rhombohedral BiScCl6 [R-3, no. 148]
functional: DFT-r2SCAN
computed VBM–CBM gap: 3.31 eV